First-principles data

ωB97M-V//r2SCAN+rVV10 predicts that MoO<sub>2</sub>Cl<sub>2</sub> on hydroxylated rutile SnO<sub>2</sub>(110) (4.7 terminal OH, 4.7 bridging OH per nm²) (not dissociated, surface concentration 0.78E14 cm-2) (remark: not checked against measurements; depends on the slab's thickness) has an energy of adsorption, negative when adsorption is favorable of -1.05 eV.
r2SCAN+rVV10 gives Si(nPr)Cl3 adsorbed on bare α-MoO3(010) (not dissociated, surface concentration 0.77E14 cm-2) (remark: not checked against measurements) an energy of adsorption, negative when adsorption is favorable of -0.42 eV.